DFT results

## InAlPSb (space group Pmm2), +1.5% shear strain between [010] and [100]
LAK results
E_strained − E_unstrained: 0.431 meV/atom
shear stress τ: 0.327 GPa

## AuNaTe (space group P63/mmc, no. 194), +1% strain applied along the [0001] axis
DFT (r2SCAN) results
E_strained − E_unstrained: 0.155 meV/atom
uniaxial normal stress (compression negative): 0.265 GPa

## scheelite-type GeO4Th, +1.5% (001) biaxial strain, out-of-plane dimension fixed
DFT (r2SCAN) results
E_strained − E_unstrained: 7.876 meV/atom
average in-plane stress (tensile positive): 6.390 GPa

## InN, +1.2% isotropic strain within the (0001) plane
GFN1-xTB (tight binding) results
E_strained − E_unstrained: 2.065 meV/atom
average in-plane stress (tensile positive): 1.551 GPa

## Cl12Cs4HfSn (space group R-3m, no. 166), +1.5% isotropic strain within the (10-10) plane
DFT (LDA) results
E_strained − E_unstrained: 1.493 meV/atom
average in-plane stress (tensile positive): 0.541 GPa

## CdZn3Se3Te (space group Cm), -1.2% uniaxial strain along [010]
Stillinger-Weber (force field) results
E_strained − E_unstrained: 1.054 meV/atom
uniaxial normal stress (compression negative): -1.117 GPa

## WO3 (space group P4/nmm), -2% biaxial strain in the (001) plane
DFT (r2SCAN) results
E_strained − E_unstrained: 16.39 meV/atom
average in-plane stress (tensile positive): -8.895 GPa

## HfO8Si2Zr (space group I-4m2, no. 119), -4.5% isotropic strain within the (001) plane
PET-OMAD-S (machine-learned potential) results
E_strained − E_unstrained: 58.77 meV/atom
average in-plane stress (tensile positive): -20.82 GPa

## Bi2FeO6Sc (space group R3, no. 146), +2.25% [11-20]/[0001] shear strain
PET-OMat-S (machine-learned potential) results
remark: not the ground state
E_strained − E_unstrained: 0.948 meV/atom
shear stress τ: 1.003 GPa

## CsF6KSi (space group F-43m, no. 216), -0.75% strain applied along the [110] axis
DFT-PBEsol results
E_strained − E_unstrained: 0.119 meV/atom
uniaxial normal stress (compression negative): -0.137 GPa

## HfZr2TiO8 (space group Cmm2), -1.5% biaxial strain in the (001) plane
PET-OMAD-S+D3(BJ) (machine-learned potential) results
E_strained − E_unstrained: 6.087 meV/atom
average in-plane stress (tensile positive): -5.590 GPa

## O9Pb3SnTi2 (space group Pm, no. 6), -1% isotropic strain within the (001) plane
DFT-PBEsol results
E_strained − E_unstrained: 2.272 meV/atom
average in-plane stress (tensile positive): -2.587 GPa

## Sr3Ru2SnO9 (space group P4/mmm), +2% biaxial strain in the (110) plane, other dimensions held
MACE-MPA-0 (machine-learned potential) results
E_strained − E_unstrained: 11.10 meV/atom
average in-plane stress (tensile positive): 6.475 GPa

## GeSi3 (space group P3m1, no. 156), -3% isotropic strain within the (0001) plane
DFT (LDA) results
E_strained − E_unstrained: 26.66 meV/atom
average in-plane stress (tensile positive): -7.331 GPa

## Ba2SrTi3O9 (space group Cmmm), +1% biaxial strain in the (001) plane, other dimensions held
MACE-MPA-0 (machine-learned potential) results
E_strained − E_unstrained: 3.143 meV/atom
average in-plane stress (tensile positive): 3.819 GPa

## HgTe2Zn (space group R3m, no. 160), +3% isotropic strain within the (0001) plane
Stillinger-Weber (force field) results
E_strained − E_unstrained: 14.45 meV/atom
average in-plane stress (tensile positive): 2.444 GPa

## GaAlNP (space group P3m1), +3% uniaxial strain along [0001]
DFT (LDA) results
E_strained − E_unstrained: 9.476 meV/atom
uniaxial normal stress (compression negative): 6.935 GPa

## NiPt5Si3 (space group Amm2, no. 38), -2% isotropic strain within the (001) plane
CHGNet 0.3.0 (machine-learned potential) results
remark: doubtful: it relaxed to a cell whose proportions differ from the given one's by over 8%
E_strained − E_unstrained: 7.337 meV/atom
average in-plane stress (tensile positive): -0.866 GPa

## CdPb3S6Sn2 (space group Cmmm, no. 65), +1.5% (100) biaxial strain, out-of-plane dimension fixed
MACE-MPA-0 (machine-learned potential) results
E_strained − E_unstrained: 4.166 meV/atom
average in-plane stress (tensile positive): 1.644 GPa

## Nb3WO8 (space group Cmmm), -1% biaxial strain in the (010) plane
PET-OMat-S (machine-learned potential) results
E_strained − E_unstrained: 3.647 meV/atom
average in-plane stress (tensile positive): -4.954 GPa

## Co2Fe (space group P-6m2, no. 187), +2.4% isotropic strain within the (0001) plane
PET-OMat-S (machine-learned potential) results
E_strained − E_unstrained: -0.739 meV/atom
average in-plane stress (tensile positive): -0.655 GPa

## ScInN2 (space group Pm), -1.5% uniaxial strain along [100]
DFT-PBEsol results
E_strained − E_unstrained: 2.757 meV/atom
uniaxial normal stress (compression negative): -4.831 GPa

## B2La (space group P6/mmm, no. 191), +3% (11-20) biaxial strain, out-of-plane dimension fixed
PET-MAD-S 1.6 (machine-learned potential) results
E_strained − E_unstrained: 21.90 meV/atom
average in-plane stress (tensile positive): 7.451 GPa

## MoO6W (space group Amm2, no. 38), +2% isotropic strain within the (001) plane
DFT-PBE results
E_strained − E_unstrained: 9.496 meV/atom
average in-plane stress (tensile positive): 5.238 GPa